Computed values

| compound | symmetry | method | remark | ΔHf [eV atom⁻¹] |
|---|---|---|---|---|
| LaZn₂GaGe | Imm2 | r2SCAN+SOC | doubtful: it includes the strain energy of another functional's geometry | -0.53 |